Formula & Space group & Functional & Result \\
\hline
Cr$_{4}$Mn$_{2}$Ga$_{3}$N$_{3}$ & C2/c & DFT (r2SCAN) & PDOS(E$_{F}$) of chromium 3d orbitals per eV per atom of Cr 0.39; PDOS(E$_{F}$) of manganese 3d orbitals per eV per atom of Mn 0.21; PDOS(E$_{F}$) of gallium 4s orbitals per eV per atom of Ga 0.026; PDOS(E$_{F}$) of gallium 4p orbitals per eV per atom of Ga 0.19; PDOS(E$_{F}$) of nitrogen 2p orbitals per eV per atom of N 0.054 \\
CaNiBN & P4/nmm & DFT (r2SCAN) & PDOS(E$_{F}$) of calcium 3d orbitals per eV per atom of Ca 0.063; PDOS(E$_{F}$) of nickel 3d orbitals per eV per atom of Ni 0.10; PDOS(E$_{F}$) of boron 2p orbitals per eV per atom of B 0.10; PDOS(E$_{F}$) of nitrogen 2p orbitals per eV per atom of N 0.085 \\
TmCo2Ge2 & I4/mmm & DFT (r2SCAN) & PDOS(E$_{F}$) of thulium 5d orbitals per eV per atom of Tm 0.36; PDOS(E$_{F}$) of cobalt 3d orbitals per eV per atom of Co 0.46; PDOS(E$_{F}$) of germanium 4s orbitals per eV per atom of Ge 0.017; PDOS(E$_{F}$) of germanium 4p orbitals per eV per atom of Ge 0.14 \\
CuRh(SO$_{4}$)$_{2}$ & C2/m & DFT (r2SCAN) & PDOS(E$_{F}$) of copper 3d orbitals per eV per atom of Cu 0.64; PDOS(E$_{F}$) of rhodium 4d orbitals per eV per atom of Rh 0.15; PDOS(E$_{F}$) of sulfur 3p orbitals per eV per atom of S 0.007; PDOS(E$_{F}$) of oxygen 2p orbitals per eV per atom of O 0.018 \\
Y$_{5}$GeP$_{4}$ & I4/m & DFT (r2SCAN) & PDOS(E$_{F}$) of yttrium 4d orbitals per eV per atom of Y 0.26; PDOS(E$_{F}$) of germanium 4s orbitals per eV per atom of Ge 0.005; PDOS(E$_{F}$) of germanium 4p orbitals per eV per atom of Ge 1.37; PDOS(E$_{F}$) of phosphorus 3p orbitals per eV per atom of P 0.23 \\
La2Ir5AlB2 & P4/mbm & DFT (r2SCAN) & PDOS(E$_{F}$) of lanthanum 5d orbitals per eV per atom of La 0.12; PDOS(E$_{F}$) of lanthanum 4f orbitals per eV per atom of La 0.020; PDOS(E$_{F}$) of iridium 5d orbitals per eV per atom of Ir 0.33; PDOS(E$_{F}$) of aluminum 3p orbitals per eV per atom of Al 0.078; PDOS(E$_{F}$) of boron 2p orbitals per eV per atom of B 0.11 \\
Sr$_{2}$MgNi$_{16}$ & R3m & DFT (r2SCAN) & PDOS(E$_{F}$) of strontium 4d orbitals per eV per atom of Sr 0.18; PDOS(E$_{F}$) of nickel 3d orbitals per eV per atom of Ni 1.03 \\
BaAgAl$_{2}$ & Cmcm & DFT (r2SCAN) & PDOS(E$_{F}$) of barium 5d orbitals per eV per atom of Ba 0.64; PDOS(E$_{F}$) of silver 4d orbitals per eV per atom of Ag 0.064; PDOS(E$_{F}$) of aluminum 3p orbitals per eV per atom of Al 0.46 \\
La$_{2}$RhPd$_{3}$Ge$_{4}$ & P$\bar{4}$m2 & DFT (r2SCAN) & PDOS(E$_{F}$) of lanthanum 5d orbitals per eV per atom of La 0.68; PDOS(E$_{F}$) of lanthanum 4f orbitals per eV per atom of La 0.076; PDOS(E$_{F}$) of rhodium 4d orbitals per eV per atom of Rh 0.96; PDOS(E$_{F}$) of palladium 4d orbitals per eV per atom of Pd 0.28; PDOS(E$_{F}$) of germanium 4s orbitals per eV per atom of Ge 0.045; PDOS(E$_{F}$) of germanium 4p orbitals per eV per atom of Ge 0.42 \\
Ca$_{3}$Au$_{2}$Zn$_{2}$P$_{4}$ & P$\bar{3}$m1 & DFT (r2SCAN) & PDOS(E$_{F}$) of calcium 3d orbitals per eV per atom of Ca 0.086; PDOS(E$_{F}$) of gold 5d orbitals per eV per atom of Au 0.009; PDOS(E$_{F}$) of zinc 3d orbitals per eV per atom of Zn 0.002; PDOS(E$_{F}$) of phosphorus 3p orbitals per eV per atom of P 0.025 \\
La$_{3}$Mg$_{2}$Ga & Cmmm & DFT (r2SCAN) & PDOS(E$_{F}$) of lanthanum 5d orbitals per eV per atom of La 1.39; PDOS(E$_{F}$) of lanthanum 4f orbitals per eV per atom of La 0.13; PDOS(E$_{F}$) of gallium 4s orbitals per eV per atom of Ga 0.022; PDOS(E$_{F}$) of gallium 4p orbitals per eV per atom of Ga 0.54 \\
Ag$_{15}$In$_{4}$Al & P4/mmm & DFT (r2SCAN) & PDOS(E$_{F}$) of silver 4d orbitals per eV per atom of Ag 0.043; PDOS(E$_{F}$) of indium 5s orbitals per eV per atom of In 0.10; PDOS(E$_{F}$) of indium 5p orbitals per eV per atom of In 0.51; PDOS(E$_{F}$) of aluminum 3p orbitals per eV per atom of Al 0.54 \\
Nd$_{3}$Ir$_{4}$Sn$_{13}$ & Pm$\bar{3}$n & DFT (r2SCAN) & PDOS(E$_{F}$) of neodymium 5d orbitals per eV per atom of Nd 0.41; PDOS(E$_{F}$) of iridium 5d orbitals per eV per atom of Ir 0.22; PDOS(E$_{F}$) of tin 5s orbitals per eV per atom of Sn 0.047; PDOS(E$_{F}$) of tin 5p orbitals per eV per atom of Sn 0.28 \\
Y$_{4}$Si$_{7}$ & C2/m & DFT (r2SCAN) & PDOS(E$_{F}$) of yttrium 4d orbitals per eV per atom of Y 0.55; PDOS(E$_{F}$) of silicon 3p orbitals per eV per atom of Si 0.22 \\
Y$_{3}$RhGe$_{3}$ & C2/m & DFT (r2SCAN) & PDOS(E$_{F}$) of yttrium 4d orbitals per eV per atom of Y 0.54; PDOS(E$_{F}$) of rhodium 4d orbitals per eV per atom of Rh 0.61; PDOS(E$_{F}$) of germanium 4s orbitals per eV per atom of Ge 0.012; PDOS(E$_{F}$) of germanium 4p orbitals per eV per atom of Ge 0.25 \\
La4SiBi2 & I-42d & r2SCAN+rVV10 & PDOS(E$_{F}$) of lanthanum 5d orbitals per eV per atom of La 0.94; PDOS(E$_{F}$) of lanthanum 4f orbitals per eV per atom of La 0.080; PDOS(E$_{F}$) of silicon 3p orbitals per eV per atom of Si 0.12; PDOS(E$_{F}$) of bismuth 6s orbitals per eV per atom of Bi 0.006; PDOS(E$_{F}$) of bismuth 6p orbitals per eV per atom of Bi 0.10 \\
Ti3Te & I-4 & DFT (r2SCAN) & PDOS(E$_{F}$) of titanium 3d orbitals per eV per atom of Ti 0.84; PDOS(E$_{F}$) of tellurium 5s orbitals per eV per atom of Te 0.009; PDOS(E$_{F}$) of tellurium 5p orbitals per eV per atom of Te 0.042 \\
Sr$_{2}$Ca$_{4}$La & P3m1 & DFT (r2SCAN) & PDOS(E$_{F}$) of strontium 4d orbitals per eV per atom of Sr 0.44; PDOS(E$_{F}$) of calcium 3d orbitals per eV per atom of Ca 0.28; PDOS(E$_{F}$) of lanthanum 5d orbitals per eV per atom of La 0.59; PDOS(E$_{F}$) of lanthanum 4f orbitals per eV per atom of La 0.056 \\
ScNbRh2 & P4/mmm & DFT (r2SCAN) & PDOS(E$_{F}$) of scandium 3d orbitals per eV per atom of Sc 0.31; PDOS(E$_{F}$) of niobium 4d orbitals per eV per atom of Nb 1.37; PDOS(E$_{F}$) of rhodium 4d orbitals per eV per atom of Rh 0.46 \\
Ca$_{3}$Rh$_{2}$Cu & P4/mmm & DFT (r2SCAN) & PDOS(E$_{F}$) of rhodium 4d orbitals per eV per atom of Rh 0.44; PDOS(E$_{F}$) of copper 3d orbitals per eV per atom of Cu 0.047; PDOS(E$_{F}$) of calcium 3d orbitals per eV per atom of Ca 0.21 \\
La$_{2}$Au$_{3}$In$_{5}$ & Cmc2$_{1}$ & DFT (r2SCAN) & PDOS(E$_{F}$) of lanthanum 5d orbitals per eV per atom of La 0.70; PDOS(E$_{F}$) of lanthanum 4f orbitals per eV per atom of La 0.11; PDOS(E$_{F}$) of gold 5d orbitals per eV per atom of Au 0.067; PDOS(E$_{F}$) of indium 5s orbitals per eV per atom of In 0.062; PDOS(E$_{F}$) of indium 5p orbitals per eV per atom of In 0.34 \\
Y$_{2}$Cu$_{4}$Ga$_{3}$Si & P$\bar{4}$m2 & DFT (r2SCAN) & PDOS(E$_{F}$) of yttrium 4d orbitals per eV per atom of Y 0.75; PDOS(E$_{F}$) of copper 3d orbitals per eV per atom of Cu 0.12; PDOS(E$_{F}$) of gallium 4s orbitals per eV per atom of Ga 0.046; PDOS(E$_{F}$) of gallium 4p orbitals per eV per atom of Ga 0.43; PDOS(E$_{F}$) of silicon 3p orbitals per eV per atom of Si 0.24 \\
Au$_{2}$TeS & Cm & r2SCAN+rVV10 & PDOS(E$_{F}$) of gold 5d orbitals per eV per atom of Au 0.035; PDOS(E$_{F}$) of tellurium 5s orbitals per eV per atom of Te 0.004; PDOS(E$_{F}$) of tellurium 5p orbitals per eV per atom of Te 0.13; PDOS(E$_{F}$) of sulfur 3p orbitals per eV per atom of S 0.096 \\
YNiZnGa$_{2}$ & I$\bar{4}$m2 & DFT (r2SCAN) & PDOS(E$_{F}$) of yttrium 4d orbitals per eV per atom of Y 0.93; PDOS(E$_{F}$) of nickel 3d orbitals per eV per atom of Ni 0.82; PDOS(E$_{F}$) of zinc 3d orbitals per eV per atom of Zn 0.021; PDOS(E$_{F}$) of gallium 4s orbitals per eV per atom of Ga 0.045; PDOS(E$_{F}$) of gallium 4p orbitals per eV per atom of Ga 0.40 \\